Calculated properties

AgMgF$_3$ (R$\bar{3}$c, no. 167) by DFT (r2SCAN) → density 5.27 g/cm³, energy above competing phases -19 meV/atom, cohesive energy 4.22 eV/atom
CsClF$_2$ (I4/mcm, no. 140) by r²SCAN+rVV10 → density 3.84 g/cm³, energy above competing phases 38 meV/atom, cohesive energy 2.86 eV/atom
SrIr$_2$SnSi (P4/nmm, no. 129) by DFT (r2SCAN) → density 10.55 g/cm³, cohesive energy 5.52 eV/atom, states at Fermi level 0.44 per eV per atom
Li$_5$Mg$_3$MoO$_8$F (P1, no. 1) by DFT (r2SCAN) → density 3.63 g/cm³, cohesive energy 4.90 eV/atom